The (101) surface of Rh5Cu (P4/mmm) (10.4 Å film) was studied in r²SCAN+SOC (remark: doubtful: it includes the strain energy of another functional's geometry), where its surface energy γ equals 2.4 J/m^2.
The (001) surface of Ca4Sn2N (I41/amd) (14.3 Å film) was studied in r2SCAN meta-GGA, where its surface energy γ equals 0.6 J/m^2.